Simulation summary

| Compound | Space group | System | Theory | Remark | Result |
|---|---|---|---|---|---|
| Ba6SnNb4O18 | R-3m | O vacancy, site 18h at 0.16 0.84 0.53, in the growth that favours it most | r²SCAN with HSE06 band edges | further charges may be stable | charge-state +2 formation energy (E$_{F}$ at the VB maximum) -4.98 eV; charge-state +1 formation energy (E$_{F}$ at the VB maximum) -1.43 eV; charge-state 0 formation energy (E$_{F}$ at the VB maximum) 2.60 eV |
| Bi$_{2}$SO$_{10}$Te$_{2}$ | C2/c | (310) surface plane, top layer Bi, then BiO | r2SCAN | - | E$_{CBM}$ − E$_{SS}$ (lowest unoccupied surface state) 0.43 eV; isotropic surface stress f (tensile positive) 0.5 N/m |
| Ba$_{2}$Sc$_{2}$B$_{4}$O$_{11}$ | C2/c | boron-site vacancy (V$_{\mathrm{B}}$), at (0.05, 0.33, 0.91), Wyckoff 8f | r²SCAN with HSE06 band edges | - | full width at half maximum of the emission band at 300 K for electron capture at charge -2 0.76 eV |
| Co(C4H6N8)(N3)2 | P-1 | (010) surface, ending in 3 N (out of CH2N4) over Co, 2 N, CH2N4 and N, from the bulk band edges | HSE06 | - | E$_{vac}$ − E$_{VBM}$ 6.69 eV |
| C | Fd-3m | Be on C's site next to a vacancy of C | HSE06 | - | ε(+1/0) − E$_{v}$ 0.05 eV; E$_{c}$ − ε(+1/0) 5.25 eV; ε(0/−1) − E$_{v}$ 1.98 eV; E$_{c}$ − ε(0/−1) 3.32 eV; ε(−1/−2) − E$_{v}$ 2.67 eV; E$_{c}$ − ε(−1/−2) 2.64 eV |
| CdMg$_{2}$Te$_{3}$ | Cc | cadmium on the tellurium site (Cd$_{\mathrm{Te}}$), Wyck. 4a, frac. coords. 0.37 0.09 0.12 | r²SCAN+rVV10 with HSE06 band edges | - | ε(+2/+1) − E$_{v}$ 1.23 eV; E$_{c}$ − ε(+2/+1) 1.48 eV; ε(+1/0) − E$_{v}$ 1.25 eV; E$_{c}$ − ε(+1/0) 1.46 eV |
| BiSiTe$_{3}$ | R$\bar{3}$ | (0001) surface plane, top layer 3 Te, then Si, from the bulk band edges | HSE06 | - | E$_{vac}$ − E$_{CBM}$ 3.93 eV |
| HfRb$_{2}$F$_{6}$ | P$\bar{3}$m1 | (10$\bar{1}$0) surface plane, top layer Rb, then F, from the bulk band edges | HSE06 | - | E$_{vac}$ − E$_{CBM}$ -0.53 eV |
| CaK$_{3}$HP$_{2}$O$_{8}$ | C2/m | (100) surface plane, top layer O, then K | r2SCAN | - | specific surface energy 0.77 J m-2 |
| In2GeS4 | C2/m | (110) surface, ending in half a plane of Ge over S, from the bulk band edges | r2SCAN | - | E$_{vac}$ − E$_{VBM}$ 5.20 eV |
| SnAu$_{4}$Sb$_{3}$ | Pm$\bar{3}$m | (100) surface plane, top layer Au$_{2}$Sb$_{2}$, then Au$_{2}$SnSb and, on the other side, top layer Au$_{2}$SnSb, then Au$_{2}$Sb$_{2}$ | r2SCAN | - | average surface energy 0.45 J m-2; average tensile surface stress (τ$_{11}$ + τ$_{22}$)/2 0.9 N/m |
| G-phase Ni$_{16}$Nb$_{6}$Si$_{7}$ | - | (100) surface plane, top layer 4 Si, then Nb | r2SCAN | - | WF 4.68 eV |
| Al$_{6}$Co$_{5}$Fe | Cmmm | (010) surface plane, top layer Co$_{2}$Al$_{2}$, then FeCoAl$_{2}$ | r2SCAN | - | out-of-plane displacement of outer aluminum atoms (positive away from the slab centre) 0.05 angstrom; out-of-plane displacement of outer cobalt atoms (positive away from the slab centre) -0.01 angstrom |
| NbCaF$_{7}$ | P2$_{1}$/m | (11$\bar{1}$) surface plane, top layer F, then 3 F | r2SCAN | - | specific surface energy 0.25 J m-2 |
| AlK$_{3}$P$_{2}$ | P$\bar{1}$ | nickel atom occupying an aluminum lattice site (Ni$_{\mathrm{Al}}$), Wyckoff position 2i (0.35, 0.22, 0.57), at the chemical potential limit that most favours the defect | r²SCAN+rVV10 with HSE06 band edges | further charges may be stable | charge-state +1 formation energy (E$_{F}$ at the VB maximum) 1.24 eV; charge-state 0 formation energy (E$_{F}$ at the VB maximum) 1.18 eV; charge-state -1 formation energy (E$_{F}$ at the VB maximum) 1.67 eV; charge-state -2 formation energy (E$_{F}$ at the VB maximum) 3.17 eV; charge-state -3 formation energy (E$_{F}$ at the VB maximum) 5.12 eV |
| In$_{3}$Pt$_{2}$PdSc$_{3}$ | P$\bar{6}$2m | (11$\bar{2}$1) surface plane, top layer a half-occupied layer of Pd, then 2 Pt | r2SCAN | - | WF 3.97 eV |
| Ta$_{2}$Bi$_{4}$O$_{11}$ | P$\bar{1}$ | titanium atom occupying a tantalum lattice site (Ti$_{\mathrm{Ta}}$), Wyckoff position 2i (0.42, 0.7, 0.69), at the chemical potential limit that most favours the defect | r²SCAN with HSE06 band edges | - | formation energy (E$_{F}$ = E$_{g}$/2) -0.05 eV |
| WSi$_{2}$O$_{6}$ | C2/c | (110) surface plane, top layer O, then WO | r²SCAN+U | - | local magnetic moment of the topmost W atoms 0.77 μ_B |
| baddeleyite-type HfO$_{2}$ | - | lanthanum atom occupying a hafnium lattice site (La$_{\mathrm{Hf}}$) | r²SCAN with HSE06 band edges | - | N$_{unpaired}$ (q = +1) 0.00; N$_{unpaired}$ (q = 0) 1; N$_{unpaired}$ (q = -1) 0.00 |
| SrHfV2O8 | C2/m | (11-2) surface, ending in O over O, from the bulk band edges | r2SCAN | - | E$_{vac}$ − E$_{VBM}$ 7.95 eV |
| γ-InSe | R3m | In and Se on each other's sites, charge: 0 | r²SCAN+rVV10 | ends as another defect, in which an exchanged atom lies far from the site that it was given | ΔE for site exchange of a nearby atom pair 4.59 eV |
| Ga$_{2}$CuRh | Cmme | (110) surface plane, top layer Ga2CuRh, then Ga2CuRh | r2SCAN | - | WF 4.73 eV |
| TaW3 | Fm-3m | dilute Sn solute | r2SCAN | it replaces W; with a chemical potential of -0.03 eV for the replaced atom | solution energy relative to the elemental solute 1.73 eV |
| forsterite (Mg$_{2}$SiO$_{4}$) | Pnma | phosphorus atom occupying a silicon lattice site (P$_{\mathrm{Si}}$) | DD-RSH-CAM | - | ε(+1/−1) − E$_{v}$ 7.64 eV; E$_{c}$ − ε(+1/−1) 1.47 eV |